First-principles data

formula, symmetry, case, observed, method, remark, result
orthorhombic LaO₃Y, "Pnma, orthorhombic", "H_O (4-fold site), 1 out of 24", -, DFT-PBEsol, -, ΔE_sub 5.8 eV
CaCl₃Rb, "I4/mcm, tetragonal", -, -, DFT-HSE06, -, theoretical band gap Eg 6.6 eV
(11-20) Al₂AsIn₂Sb₃ surface, "P3m1, trigonal", 6.6 Å thick layer, -, DFT-r2SCAN, -, surface formation energy 0.5 J m⁻²
(100) Pb₅Se₂Te₃ surface, "Immm, orthorhombic", 4.4 Å thick layer, -, DFT-HSE06, "doubtful: the cells may differ in a second way, such as a distortion that only some of them made, so their differences needn't come from the stated change", theoretical band gap Eg 1.5 eV
Mo₃N₇TaW₃, "Cm, monoclinic", "neutral V_W (site 2 of 3), 42 atoms per supercell, pure elements as reference", -, PET-OMat-S (machine-learned potential), -, formation energy -1.5 eV
Ga₂SeTe, "P-1, triclinic", "Cd_Ga (site 3 of 4), 1 out of 16", -, vdW-DF-cx, doubtful, net μ_spin per cell 0.000 μB; highest spin magnetic moment among all atomic sites 0.000 μB
Hg₂S₃Sn₄Te₃, "Pm, monoclinic", -, -, GW (G₀W₀@r2SCAN), -, median of the optical transition energies 2.646 eV
Ti3Pd5, P4/mmm, -, -, LDA+SOC, -, DOS near EF (about ±0.4 eV) 0.803 states/eV per atom
wurtzite BeO, -, "H_O, 1 out of 36", undoped BeO (P63mc): band gap = 10.4 eV, HISS, -, theoretical largest gap near EF 6.241 eV; theoretical energy separation between the highest filled and lowest empty states 2.741 eV; net μ_spin per cell 1 μB; highest spin magnetic moment among all atomic sites 0.074 μB
Ca2Zn3Ga4Al, P-4m2, "neutral Ca vacancy, 40-atom cell", -, DFT (LDA), -, DOS near EF (about ±0.4 eV) 0.312 states/eV per atom
(10-10) Ni₂SnZr surface, "P6₃/mmc, hexagonal", 11.0 Å thick layer, -, DFT-HSE06, -, DOS near EF (about ±0.2 eV) 0.500 states/eV per atom
CaSnO3, Cmcm, "(110) surface, 9.0 Å film", -, DFT-HSE06, -, theoretical smallest direct gap 3.218 eV